Calculated properties

According to r2SCAN-D4/SMD//B3LYP-D4, the aqueous cleavage of the In-O bond of In(OH)2(H2O)-OSn(OH)3 (a cluster model of an oxide of In, Ga, Zn or Sn, such as IGZO or ITO) by HF2⁻ (3 further explicit waters, etchant at 1 mol/L, an alternative to the lowest path found, a path on which the metal first binds the new group) (remark: this method missed its lab check; the metal has fewer neighbors than in many solids, so may react far more easily than its film; the metal may hold too few waters; ωB97M-V's barriers on metals are below measured ones; forms with a further bridge, which can be much lower, were left out) has a Gibbs free energy barrier at 25 °C (largest rise from the reactants or any preceding minimum) of 53.9 kJ mol⁻¹.
At the PBE0-D3(BJ)/SMD//B3LYP-D4 level, the aqueous cleavage of the Si-H bond of Si-H at a corner of a ten-atom cage cut from silicon and capped with H, as on a (111) face (a cluster model of silicon) by acid hydrolysis with H3O⁺ (3 further explicit waters, etchant at 1 mol/L, direct path with no adduct) (remark: this method missed its lab check; probably too high, as the hydronium must stay beside the bond) shows a Gibbs free energy barrier at 25 °C (largest rise from the reactants or any preceding minimum) of 174.2 kJ mol⁻¹ and a common logarithm of the transition-state theory (TST) rate per bond per second in 1 molar etchant at 25 °C of -17.7.
According to r2SCAN-D4/SMD//B3LYP-D4, Si-P bond hydrolysis of SiF3-PH2 (cluster model of P-doped silicon) in water (3 further explicit waters, in pure water, associative path) (remark: this method missed its lab check) has a Gibbs free energy barrier at 25 °C (largest rise from the reactants or any preceding minimum) of 26.9 kJ mol⁻¹ and a log10 k (Eyring, per bond, k in s⁻¹, 25 °C, pure water) of 8.1.
At the ωB97M-V/C-PCM//B3LYP-D4 level, the attack of water on silicon (modeled by the Si(SiH3)F2-H cluster), aided by NH3(aq), with rupture of the Si–H bond (3 further explicit waters, etchant at 1 mol/L, associative path) (remark: this method missed its lab check) shows a Gibbs free energy barrier at 25 °C (largest rise from the reactants or any preceding minimum) of 57.2 kJ mol⁻¹ and a common logarithm of the transition-state theory (TST) rate per bond per second in 1 molar etchant at 25 °C of 2.8.
According to ωB97M-V/C-PCM//B3LYP-D4, the breaking of the Zr-O bond in a cluster model of ZrO2, Zr(OH)F2-OZr(OH)3, on reaction with H3PO4 in the aqueous phase (3 further explicit waters, etchant at 1 mol/L, a second alternative to the lowest path found, a path on which the metal first binds the new group) (remark: this method missed its lab check; the metal has fewer neighbors than in many solids, so may react far more easily than its film; the metal may hold too few waters; ωB97M-V's barriers on metals are below measured ones; forms with a further bridge, which can be much lower, were left out) has a Gibbs free energy barrier at 25 °C (largest rise from the reactants or any preceding minimum) of 84.4 kJ mol⁻¹.
According to LC-ωPBE-D3(BJ)/SMD//B3LYP-D4, Mo–O bond cleavage in MoO2(OH)-OMoO2OH (a cluster model of MoO3) by HF2⁻ in aqueous solution (2 further explicit waters, etchant at 1 mol/L, an alternative to the lowest path found, a path on which the metal first binds the new group) (remark: this method missed its lab check; the metal has fewer neighbors than in many solids, so may react far more easily than its film; the metal may hold too few waters; ωB97M-V's barriers on metals are below measured ones; forms with a further bridge, which can be much lower, were left out) has a Gibbs free energy barrier at 25 °C (largest rise from the reactants or any preceding minimum) of 29.1 kJ mol⁻¹.
At the r2SCAN-D4/SMD//B3LYP-D4 level, the breaking of the Ge-Si bond in a cluster model of SiGe, Ge(OH)F2-SiH3, on reaction with HF in the aqueous phase (3 further explicit waters, etchant at 1 mol/L, an alternative to the lowest path found, associative path) (remark: this method missed its lab check; ωB97M-V's barriers for Ge and SiGe are far above those from measured etch rates) shows a Gibbs free energy barrier at 25 °C (largest rise from the reactants or any preceding minimum) of 168.7 kJ mol⁻¹.
At the ωB97M-V/C-PCM//B3LYP-D4 level, the aqueous cleavage of the Si-O bond of Si(NH2)2(OH)-OSiH3 (a cluster model of silicon oxynitride) by water (helped by NH3) (3 further explicit waters, etchant at 1 mol/L, associative path) (remark: this method missed its lab check; probably overstates the barrier, as another protonated group would leave first) shows a Gibbs free energy barrier at 25 °C (largest rise from the reactants or any preceding minimum) of 72.7 kJ mol⁻¹ and a common logarithm of the transition-state theory (TST) rate per bond per second in 1 molar etchant at 25 °C of 0.0.
According to LC-ωPBE-D3(BJ)/SMD//B3LYP-D4, the reaction in which H2SO5 oxidises the Ge–Ge bond of the germanium model fragment GeH(GeH3)(OH)-GeH3 in an aqueous medium (3 further explicit waters, etchant at 1 mol/L, its parts already together, an alternative to the lowest path found, one-step oxidation) (remark: this method missed its lab check; ωB97M-V's barriers for Ge and SiGe are far above those from measured etch rates) has a Gibbs free energy barrier at 25 °C (largest rise from the reactants or any preceding minimum) of 133.3 kJ mol⁻¹.
According to LC-ωPBE-D3(BJ)/SMD//B3LYP-D4, the aqueous cleavage of the Si-O bond of Si(OSiH3)F2-OSiH3 (a cluster model of SiO2) by water (2 further explicit waters, in pure water, associative path) (remark: this method missed its lab check) has a Gibbs free energy barrier at 25 °C (largest rise from the reactants or any preceding minimum) of 59.2 kJ mol⁻¹ and a log10 k (Eyring, per bond, k in s⁻¹, 25 °C, pure water) of 2.4.
According to ωB97M-V/SMD//B3LYP-D4, the aqueous cleavage of the Si-O bond of Si(CH3)2(OH)-OH (a cluster model of a low-k organosilicate) by water (3 further explicit waters, in pure water, an alternative to the lowest path found, direct path with no adduct) (remark: this method missed its lab check) has a Gibbs free energy barrier at 25 °C (largest rise from the reactants or any preceding minimum) of 137.1 kJ mol⁻¹.
According to LC-ωPBE-D3(BJ)/SMD//B3LYP-D4, the breaking of the Si-Ge bond in a cluster model of SiGe, SiH3-GeH3, by HF with H3O⁺ participation in the aqueous phase (3 further explicit waters, etchant at 1 mol/L, its parts already together, an alternative to the lowest path found, associative path) (remark: this method missed its lab check; ωB97M-V's barriers for Ge and SiGe are far above those from measured etch rates) has a Gibbs free energy barrier at 25 °C (largest rise from the reactants or any preceding minimum) of 144.0 kJ mol⁻¹.